DFT results

Calculations on the [Pb(C6H4N3)(H2O)4]⁺ cation in water (square pyramidal, singlet, ligand bound by 1 ring N; ligand, in any protonation state: benzotriazole) with B3LYP-D4/C-PCM with 12 explicit outer waters (remark: a structure keeps a stray imaginary mode) yield an average distance between Pb and the coordinating ring N of the ligand of 2.494 Å, a Pb–water bond distance (avg.) of 2.634 Å, a H-bond count with outer waters (solute as donor) of 5 and a H-bond count with outer waters (solute as acceptor) of 5.
Calculations on aqueous [Pb(C3H4N2)(OH)(H2O)2]⁺ (seesaw, singlet, ligand bound by 1 ring N, protonated at ring N; ligand, in any protonation state: pyrazole) with B3LYP-D4/C-PCM with 12 explicit outer waters yield an average distance between Pb and the coordinating ring N of the ligand of 2.493 Å, a mean bond length ⟨Pb–OH⟩ of 2.268 Å, a Pb–water bond distance (avg.) of 2.609 Å, a H-bond count with outer waters (solute as donor) of 5 and a H-bond count with outer waters (solute as acceptor) of 3.